First-principles data

Within r2SCAN meta-GGA, interstitial H at the Σ9 (221)[1-10] symmetric tilt grain boundary in diamond-cubic Si (charge -1e, solute coverage 1/1.33 nm⁻²) (remark: not checked against measurements; no finite-size charge correction; its zero is rough, as the thin grains aren't like the bulk) is found to have an E_seg at the most stable segregation site, relative to an interstitial site in bulk Si (negative if bound) of -0.26 eV.